[transition-state theory on ωB97M-V//r2SCAN+rVV10] amorphous Si₂N₂O functionalized with NH₂ at 1.7/nm², OH at 3.4/nm² and NH at 3.4/nm², reaction N-H* + Si3H8 → N-SiH2(SiH3)* + SiH4, 1.18 nm² cell, gas at 10 Pa (remark: r2SCAN+rVV10 missed its lab check on sticking probabilities; its edge-sharing tetrahedra may be unusually reactive; one patch of a glass that a learned potential made; the slab has a lower form; with estimated vibrations): log10 of the first-order rate constant for reaction of the adsorbed species, in s⁻¹, at 250 °C = -4.8